Simulation summary

Calculations on Zn at the Σ13 (431)[-111] symmetric tilt grain boundary in fcc Cu (solute concentration at the boundary of 1 atom/0.98 nm²) with r2SCAN meta-GGA (remark: only its sign was checked against measurements) yield a solute-induced change in the work of separation per solute atom in the Rice-Wang model, lowest-energy site on either fracture surface (negative = embrittling) of -0.18 eV and a Δ(2γ_int), solute at its most stable site on either fracture surface of -0.03 J/m2.
With r2SCAN+rVV10//rev-vdW-DF2, we obtain for the reaction TiCp(NH)Cl3* → Ti(HCl)CpNCl2* on N/Ti-terminated TiN(100) (remark: this method puts whole depositions too far uphill) a ΔE_r (each adsorbed species calculated separately) of 2.00 eV.